According to r2SCAN+SOC, B2 ScZn in Pm-3m (remark: doubtful) has a mean Fermi velocity of 4.163 10⁵ m/s.
At the DFT-r2SCAN level, GaInPt2 in P4/mmm, no. 123 (remark: doubtful) shows a mean Fermi velocity of 7.606 10⁵ m/s.
At the DFT-HSE06 level, SrYAg2 in P4/mmm shows a mean Fermi velocity of 5.451 10⁵ m/s.
According to OFR2, Ba2CaSr in Cmmm, no. 65 (remark: doubtful) has a mean Fermi velocity of 2.222 10⁵ m/s.
At the rev-vdW-DF2 level, Cu2TaTi in P-6m2, no. 187 (remark: doubtful) shows a mean Fermi velocity of 2.508 10⁵ m/s.
According to DFT-HSE06, BaMgPdSr in R3m, no. 160 (remark: doubtful) has a mean Fermi velocity of 3.984 10⁵ m/s.
At the DFT-r2SCAN level, AuRuScZr in P4mm, no. 99 (remark: doubtful) shows a mean Fermi velocity of 4.201 10⁵ m/s.
According to DFT-PBEsol, MoRhTaTi in F-43m, no. 216 has a mean Fermi velocity of 3.756 10⁵ m/s, a shear modulus (Hill average) of 104.8 GPa, a Young's modulus (Hill average) of 273.2 GPa, an elastic constant C11 of 418.7 GPa, an elastic constant C12 of 138.0 GPa and an elastic constant C44 of 86.05 GPa.
According to r2SCAN-L, InTi3 in Pm-3m, no. 221 (remark: doubtful) has a mean Fermi velocity of 1.876 10⁵ m/s.
According to PBEsol+SOC, α-IrV (uniaxial strain ε = -0.5% along [100]) has a mean Fermi velocity of 2.607 10⁵ m/s.
According to DFT (LDA), Ag2SiSn in P4/mmm (on the lattice of Ag2GaSn) (remark: doubtful) has a mean Fermi velocity of 10.23 10⁵ m/s.
At the DFT-HSE06 level, CdAg in I41/amd (remark: doubtful) shows a mean Fermi velocity of 14.05 10⁵ m/s.
At the rev-vdW-DF2 level, RhSr2 in Fm-3m, no. 225 shows a mean Fermi velocity of 3.314 10⁵ m/s.
At the r2SCAN+SOC level, Mg2AuIn in Fm-3m (remark: doubtful) shows a mean Fermi velocity of 13.32 10⁵ m/s.
According to optPBE-vdW, CaLi2Pt in P4/mmm, no. 123 (remark: doubtful) has a mean Fermi velocity of 4.901 10⁵ m/s.
According to DFT-PBEsol, MgRh2W in P4/mmm, no. 123 (+4.5% biaxial strain parallel to (100)) (remark: doubtful) has a mean Fermi velocity of 4.654 10⁵ m/s and an energy relative to the unstrained cell of 54.75 meV/atom.
According to DFT (LDA), Mg2CoAg in P4/mmm (on the lattice of Mg2PtAg) (remark: doubtful) has a mean Fermi velocity of 3.487 10⁵ m/s.
At the vdW-DF level, AgNb in P4/nmm, no. 129 (remark: doubtful) shows a mean Fermi velocity of 5.151 10⁵ m/s.
According to HISS, PdTa in P4/nmm, no. 129 (-3% biaxial strain parallel to (001)) (remark: doubtful) has a mean Fermi velocity of 6.770 10⁵ m/s.
At the DFT-HSE06 level, AgGa2Zr in P4/mmm, no. 123 (remark: doubtful) shows a mean Fermi velocity of 7.775 10⁵ m/s.
At the DFT-HSE06 level, InRuSc2 in P4/mmm, no. 123 (remark: doubtful) shows a mean Fermi velocity of 7.964 10⁵ m/s.
According to DFT-HSE06, MgTi in P4/nmm, no. 129 (remark: doubtful) has a mean Fermi velocity of 4.517 10⁵ m/s.
According to DFT-PBEsol, AlMo2Ni in Cmmm, no. 65 has a mean Fermi velocity of 3.441 10⁵ m/s, a spin polarisation near the Fermi level of -9.27 %, a largest spin moment on one atom of 0.139 μB, a Drude plasma energy (mean over directions) of 5.679 eV and a resistivity times mean free path, ρλ (mean over directions) of 8.382 10⁻¹⁶ Ω m².
At the DFT-PBEsol level, Sn2CuIn in P4/mmm (remark: doubtful) shows a mean Fermi velocity of 10.71 10⁵ m/s.
At the HSE12s level, Ir3Rh in Pm-3m, no. 221 (remark: doubtful) shows a mean Fermi velocity of 6.264 10⁵ m/s.
According to DFT (LDA), SnTe2 in P-3m1 (remark: doubtful) has a mean Fermi velocity of 9.161 10⁵ m/s.
At the DFT-HSE06 level, InSc2Te in R3m, no. 160 (remark: doubtful) shows a mean Fermi velocity of 3.523 10⁵ m/s.
According to HSE03, BaNi in P63/mmc, no. 194 (remark: doubtful) has a mean Fermi velocity of 4.184 10⁵ m/s.
At the MS-B86bl level, NbAu in Pmma (remark: doubtful) shows a mean Fermi velocity of 4.251 10⁵ m/s.
According to DFT (LDA), In2PbSn in I-4m2, no. 119 (remark: doubtful) has a mean Fermi velocity of 10.08 10⁵ m/s.
According to DFT-r2SCAN, LaZrPd2 in P4/mmm (remark: doubtful) has a mean Fermi velocity of 3.886 10⁵ m/s.
According to DFT-PBEsol, MgNi in P4/mmm, no. 123 (remark: doubtful) has a mean Fermi velocity of 4.558 10⁵ m/s.